First-principles data

Calculations on CsRb2At3 [P-3m1, no. 164] with DFT (PBEsol) yield a formation energy from the elements of -1.5 eV atom⁻¹.

Calculations on MgAu3In2 [P-3m1, no. 164] with rMS-RPBEl (remark: doubtful: it includes the strain energy of another functional's geometry) yield a formation energy from the elements of -0.3 eV atom⁻¹.

Calculations on Sc2GeO4 [R-3m] with optB86b-vdW (remark: doubtful: it includes the strain energy of another functional's geometry) yield a formation energy from the elements of -2.2 eV atom⁻¹.

With TM, we obtain for Y2PtAu [P4/mmm, no. 123] a formation energy from the elements of -0.9 eV atom⁻¹.